Computed values

At the r2SCAN+U level, cubic cobalt(II,III) oxide shows a largest atomic moment of 2.45 μB, a magnetisation of 0.00 T and a lead of parallel spins over the best other order of -17 meV per magnetic atom. Measurements on it find an ordered moment of 3.26 μB (spinel, for Co, 4.2 K, Co2+ on tetrahedral A sites).

According to r²SCAN, CaNi2Zn3 [P6/mmm] has a formation energy of -0.29 eV per atom.

At the r2SCAN+rVV10 level, HLa3O5Sb [R3m] shows a density of 5.97 g/cm³, an energy above competing phases of 27 meV/atom and a cohesive energy of 6.18 eV/atom.

At the HSE level, Ca2CoFeO6 [P2_1/c] shows a band gap by HSE06 of 0.55 eV.

At the r²SCAN level, barium sulfate [P-1] shows a formation energy of -2.42 eV per atom. As measured, BaSO4 (Pnma) has a formation enthalpy of -1465 kJ/mol, or -2.531 eV/atom (298.15 K).

At the r²SCAN level, AgLuSe2 [P3m1] shows a volume of 25.6 Å³ per atom.

At the r2SCAN+U level, Cs3Fe2MnO6 [I-42d] shows a formation energy of -1.77 eV per atom.

At the HSE level, Br5Rh2Te [P-1] shows a computed least direct gap of 1.94 eV.

At the r²SCAN level, Y3Au4Si4 [Immm] shows a volume of 19.0 Å³ per atom.

At the r2SCAN+rVV10 level, F4Fe2NiO2 [C2/m] shows a formation energy of -2.08 eV per atom.

At the PBE+U level, Ca2FeNbO6 [R3] shows a density of 4.17 g/cm³.

At the r2SCAN+rVV10 level, CGd2I2 [P-3m1] shows a density of 6.96 g/cm³, an energy above competing phases of 50 meV/atom and a cohesive energy of 4.97 eV/atom.

At the r2SCAN+rVV10 level, Ba2S2SnTe [Cm] shows a volume of 33.9 Å³ per atom.

At the r2SCAN+rVV10 level, CsLuTe2 [I4/mcm] shows a volume of 40.9 Å³ per atom.

According to r2SCAN+U+rVV10, F3NW [Cmc2_1] (nonmagnetic calculation) has a formation energy of -2.07 eV per atom.

According to r2SCAN+U, LiCrMo2O8 [C2/m] has a net magnetic moment of 0.00 μB per atom.

According to r²SCAN, BaBi2S5Sn [Cmcm] has a volume of 26.9 Å³ per atom.

According to GGA-PBE, B7H3O9 [R3] has a density of 0.72 g/cm³ and a cohesive energy of 6.00 eV/atom.

At the GGA-PBE level, N2NaTa [R-3m] shows a net magnetic moment of 0.00 μB per atom.

According to r²SCAN, GdMg8Ru [P4/mmm] has a density of 3.41 g/cm³, an energy above competing phases of 44 meV/atom, a cohesive energy of 2.44 eV/atom and a states at Fermi level of 0.38 per eV per atom.

At the r²SCAN level, F7RbW [R3] shows a formation energy of -2.98 eV per atom.

At the r2SCAN+U level, Cl4MnSr [I4_1/a] shows a rise of pressure for each kelvin at fixed volume and 300 K by r2SCAN+U of 1.53 MPa/K.

According to r²SCAN, MgGe(BO3)2 [P-31c] has a net magnetic moment of 0.00 μB per atom.

According to r²SCAN, Ir5Mg4Tm [P4/m] (remark: 4f levels left out) has a computed band gap of 0.00 eV.

According to r2SCAN+rVV10, GaInS4Zn [P6_3mc] has a net magnetic moment of 0.00 μB per atom.

According to r2SCAN+D3, AuITe [P2_1/c] has a density of 7.57 g/cm³ and an energy above competing phases of -30 meV/atom.

At the HSE level, O6PaRa2Y [I4/m] shows a computed band gap of 5.53 eV.

At the r2SCAN+rVV10 level, Cl6MnRu [R3] shows a formation energy of -1.14 eV per atom.

At the r²SCAN level, LiOsWO6 [P42nm] shows a formation energy of -1.84 eV per atom.

At the r²SCAN level, AuLaSi [I4_1md] shows a density of 8.62 g/cm³, an energy above competing phases of 16 meV/atom, a cohesive energy of 4.93 eV/atom and a states at Fermi level of 0.68 per eV per atom.

According to r2SCANh, AlBeLi2NaS4 [Cc] has a formation energy of -1.38 eV per atom.

According to HSE, O8P2SnSr [C2/c] has a computed least direct gap of 6.08 eV, a computed band gap with spin-orbit coupling of 5.86 eV, a density of 4.06 g/cm³ and an energy above competing phases of -11 meV/atom. As measured, it has a density of 4.146 g/cm³ (single crystal, 298 K, X-ray density, single-crystal X-ray diffraction). As measured, O8P2SnSr (phase not stated) has an optical gap of 3.76 eV (UV absorption edge, UV-Vis absorption).